Simulation summary

Calculations on substitutional Ag on the Cu site (site 1 of 2) in SrCu3 (space group R-3m, rhombohedral) (1 in 24) with PET-OMAD-S (machine-learned potential) yield a ΔE_sub of 0.1 eV.
Calculations on substitutional In on the Sc site (site 1 of 2) in YSc4AlN6 (space group Pmmm, orthorhombic) (1 in 8) with PBEsol yield a ΔE_sub of 4.5 eV.
With vdW-DF-cx, we obtain for substitutional P on the O site in MoOCl3 (space group C2, monoclinic) (1 in 6) (remark: doubtful: it includes the strain energy of another functional's geometry) a ΔE_sub of 4.4 eV.
With HSE06, we obtain for substitutional Ga on the As site in Ba3Ca3As2P4 (space group P-62m, hexagonal) (1 in 6) a ΔE_sub of 1.9 eV.
Calculations on substitutional As on the Sn site in SnGe2 (space group I41/amd, tetragonal) (1 in 10) with HSE06 yield a ΔE_sub of 0.4 eV.
Calculations on substitutional Nb on the Fe site (next to 4 Al and 4 Fe) in Fe3Al (space group Fm-3m, cubic) (1 in 24) with HSE06 (remark: doubtful: it includes the strain energy of another functional's geometry) yield a ΔE_sub of 0.0 eV.
With r²SCAN+rVV10, we obtain for substitutional Pd on the Ni site (site 1 of 5) in VNi14Ga (space group P4/mmm, tetragonal) (1 in 28) (remark: doubtful: it includes the strain energy of another functional's geometry) a ΔE_sub of 0.4 eV.
Calculations on substitutional vanadium on the Ti site in Ag3TiF7 (space group R3m, rhombohedral) (1 in 4) with PBEsol yield a ΔE_sub of 3.1 eV.
With rVV10, we obtain for substitutional S on the I site in Zr2IBr5 (space group Amm2, orthorhombic) (1 in 4) a ΔE_sub of -0.5 eV.
With HSE06, we obtain for substitutional Ag on the Au site in Au2Cu3 (space group P4/m, tetragonal) (1 in 12) a ΔE_sub of 0.3 eV.
With SCAN, we obtain for substitutional P on the Te site (site 2 of 2) in Ge8SSe5Te2 (space group Pm, monoclinic) (1 in 4) (remark: doubtful: it includes the strain energy of another functional's geometry) a ΔE_sub of 0.9 eV.
Calculations on substitutional Ag on the Rh site in ScHfIrRh (space group F-43m, cubic) (1 in 8) with PBEsol yield a ΔE_sub of 1.6 eV.
With HSE06, we obtain for substitutional Se on the B site (3-fold site) in UFe2B6 (space group Immm, orthorhombic) (1 in 18) (remark: doubtful: it includes the strain energy of another functional's geometry) a ΔE_sub of 4.4 eV.
With r²SCAN, we obtain for substitutional Cd on the Ga site (next to 8 Ta) in Ta6Ga5 (space group P63/mmc, hexagonal) (1 in 20) a ΔE_sub of 1.9 eV.
Calculations on substitutional Bi on the Ge site (next to 3 Ge and 1 Si) in SiGe (space group Cmc21, orthorhombic) (1 in 18) with r²SCAN yield a ΔE_sub of 1.3 eV.
Calculations on substitutional As on the Te site (site 1 of 2) in W3S4Te2 (space group Cm, monoclinic) (1 in 6) with r²SCAN+D3(BJ) yield a ΔE_sub of 0.4 eV.